DFT results

formula  symmetry  case  functional  result
Ca1 Cu2 O4  Pmna, no. 53  -  DFT (r2SCAN)  rms displacement at 298 K (O, a) 0.074 Å; rms displacement at 298 K (O, b) 0.100 Å; rms displacement at 298 K (O, c) 0.093 Å
Ti3GeN  Cmcm  -  DFT (r2SCAN)  plasma energy (a) 4.5 eV; plasma energy (b) 2.2 eV; plasma energy (c) 2.6 eV
O4 Pb1 Zr1  I41md, no. 109  T/K = 300  DFT (r2SCAN)  lattice thermal conductivity within one 100 nm grain (a) 6.4 W/(m K); lattice thermal conductivity within one 100 nm grain (b) 6.4 W/(m K); lattice thermal conductivity within one 100 nm grain (c) 6.9 W/(m K)
Mn1 O3 Zr1  R3c, no. 161  T/K = 300  r2SCAN+U  lattice thermal conductivity (a) 6.9 W/(m K); lattice thermal conductivity (b) 6.9 W/(m K); lattice thermal conductivity (c) 7.6 W/(m K)